Simulation summary

crystal & space group & system & theory & result \\
\hline
TaHf7N4 & P3m1 & - & HSE12s & calculated band gap 0.00 eV \\
β-ZrSi & Cmcm & under uniaxial strain of +2.25% in the [100] direction & DFT-LDA & density of states within about 0.2 eV of the Fermi energy 0.266 states/eV per atom; mean carrier speed at the Fermi energy 4.812 10⁵ m/s; E(ε) − E(0) 4.472 meV per atom; applied uniaxial stress (σ > 0 for tension) 3.848 GPa \\
Ag2BaNb2O7 & I4/mmm & - & r2SCANh & calculated band gap 2.38 eV \\
Sr2RuS4 & I4/mmm & at 4 GPa & vdW-DF-cx & density of states within about 0.2 eV of the Fermi energy 0.649 states/eV per atom \\